Calculated properties

At the r²SCAN+rVV10 level, ZrW₂S₄Se₂ (P3̄m1) shows a volume of 20.4 Å³ per atom.
According to BLYP, LiInGa4Se8 (P-42m) has a formation energy of -0.74 eV per atom.